Calculated properties

2H-molybdenum disulphide, interstitial O by r2SCAN+rVV10 -> QTAIM charge of the O atom with the defect in the 0 charge state -1.25 e
dimerized (100) face of Si0.5Ge0.5 (2×1 reconstruction, every dimer atom singly H-terminated), reaction Si-H* + AsH3 → Si-AsH2* + H2, 1.22 nm² cell by HSE06-D3(BJ)//r2SCAN+rVV10 (remark: not checked against measurements; one random arrangement of the alloy) -> energy of the adsorbed products relative to the separated reactants -0.57 eV, ΔE_rxn (separated reactants → separated products) -0.53 eV, E_des of the gaseous product 0.04 eV